Computed values

crystal  symmetry  case  functional  result  experiment
Sr2SnGe  P21/m  -  r2SCAN meta-GGA  ε″ (interband, 0.5 eV) 7.6; ε″ (interband, 0.75 eV) 9.7; ε″ (interband, 1 eV) 5.5; ε″ (interband, 1.25 eV) 3.5; ε″ (interband, 1.5 eV) 5.1; ε″ (interband, 2 eV) 13  -
PdF2  Pbca  -  r2SCAN meta-GGA  elastic tensor component C44 2.1 GPa; elastic tensor component C55 15.3 GPa; elastic tensor component C66 34.5 GPa  -
C11H10O3N2S  Cm  -  r2SCAN+rVV10  mean C Bader volume 7.9 Å^3; mean H Bader volume 6.4 Å^3; mean O Bader volume 17.2 Å^3; mean N Bader volume 13.7 Å^3; mean S Bader volume 24.4 Å^3  -
Sr2Mn2CuAs2O2  I-4m2  -  r2SCAN meta-GGA  V_zz at the O nucleus 6.09 ×10²¹ V/m²; EFG asymmetry parameter η at the O site 0.52; size of the O NMR quadrupolar coupling C_Q 3.77 MHz; frequency of the uppermost O NQR line 1.08 MHz  -
Ba5SrLa2Fe4O15  Cc  -  r2SCAN+U shifted to the HSE06 gap  c-axis refractive index at 589 nm 2.03; refractive index for 589 nm light polarised parallel to the a-axis 2.06; refractive index for 589 nm light polarised parallel to the b-axis 2.06  -
MgZr3P4  P2/c  -  r2SCAN meta-GGA  optical dielectric constant (real part, 633 nm) 6.1; imaginary dielectric function ε_2(633 nm) 12  -
ScBr3  C2/m  -  r2SCAN+rVV10  ΔE_f -1.95 eV atom⁻¹  ScBr3 (R-3): formation enthalpy -743.6 kJ/mol (298 K)
LaFeCoC2  I-4m2  -  r2SCAN meta-GGA  ε″ (interband, 0.5 eV) 27; ε″ (interband, 0.75 eV) 29; ε″ (interband, 1 eV) 32; ε″ (interband, 1.25 eV) 29; ε″ (interband, 1.5 eV) 20; ε″ (interband, 2 eV) 19  -
Ni4Pt3Zn  Pmma  -  r2SCAN meta-GGA  plasma frequency 4.35 eV; root mean square (RMS) electron velocity on the Fermi surface 3.59 ×10⁵ m/s; ρ_0 × λ 11.3 ×10⁻¹⁶ Ω m²; smallest principal plasma frequency 4.06 eV; ω_p,max 4.51 eV; ρλ along the most favorable axis 10.0 ×10⁻¹⁶ Ω m²  -
La6AgIn2  P-62m  -  r2SCAN meta-GGA  bulk modulus B_0 36 GPa  -
NbMnRh6  P4/mmm  -  r2SCAN meta-GGA  Nb 4d contribution to N(E_F) in states per eV per Nb atom 0.51; Mn 3d contribution to N(E_F) in states per eV per Mn atom 0.45; Rh 4d contribution to N(E_F) in states per eV per Rh atom 0.72  -
LaYNi4In2  Pmm2  -  r2SCAN meta-GGA  V_zz at the La nucleus -3.82 ×10²¹ V/m²; EFG asymmetry parameter η at the La site 0.02; size of the La NMR quadrupolar coupling C_Q 19.0 MHz; frequency of the uppermost La NQR line 4.07 MHz; V_zz at the Y nucleus 3.43 ×10²¹ V/m²; EFG asymmetry parameter η at the Y site 0.04  -
BaCa2Se3  P-3m1  -  r2SCAN+rVV10  V_zz at the Ba nucleus -5.75 ×10²¹ V/m²; EFG asymmetry parameter η at the Ba site 0.00; size of the Ba NMR quadrupolar coupling C_Q 32.8 MHz; frequency of the uppermost Ba NQR line 16.4 MHz; V_zz at the Ca nucleus 0.41 ×10²¹ V/m²; EFG asymmetry parameter η at the Ca site 0.00  -
NbVCP  P63mc  -  r2SCAN meta-GGA  unscreened intraband plasma energy 4.27 eV; smallest eigenvalue of the unscreened plasma frequency tensor 4.13 eV; energy of the lowest plasmon mode 22.11 eV; fraction of incident sunlight absorbed by an opaque specimen 44 %; visible transmittance T_vis at a film thickness of 10 nm 24 %; spectral width of the indefinite-permittivity range 0.00 eV  -
Rb4NaCe3Se8  R-3m  -  r2SCAN+rVV10  plasma frequency 0.09 eV; root mean square (RMS) electron velocity on the Fermi surface 0.08 ×10⁵ m/s; ρ_0 × λ 587 ×10⁻¹⁶ Ω m²; smallest principal plasma frequency 0.01 eV; ω_p,max 0.11 eV; ρλ along the most favorable axis 398 ×10⁻¹⁶ Ω m²  -
Eu(OH)At  Pnma  151Eu Mössbauer parameters  r2SCAN meta-GGA  δ(Eu) relative to EuF3 -13.5 mm/s; eQV_zz(Eu) 21.18 mm/s; V_zz at the Eu nucleus 16.9 ×10²¹ V/m²; EFG asymmetry parameter η at the Eu site 0.68  -